Compound & Symmetry & System & Theory & Result \\
\hline
monoclinic YTa$_{3}$N$_{6}$ & No. 11 & Zn in an interstitial position & r2SCAN & E$_{bind}$ (single Zn interstitial) -1.79 eV; single-Zn insertion potential -0.90 V; volume change on inserting one Zn atom 17.4 Å3; change in total magnetic moment of the cell on adding one Zn atom 0.00 Bohr magnetons \\
cubic Ti$_{3}$Zn$_{2}$N & No. 213 & (221) surface plane & r2SCAN+rVV10 & surface energy per unit area 2.32 J/m² \\
Ca6GaN5 & P63/mcm & - & r2SCAN+rVV10 & net magnetization 0.00 Bohr magnetons per atom \\
Sr5Ga6O14 & P21/c & Lu on Sr's site & r2SCAN, against HSE06's band edges & depth of the donor charge transition level from the CBM 0.34 eV; ionization energy of the deepest defect level, measured from the nearer band edge 0.34 eV \\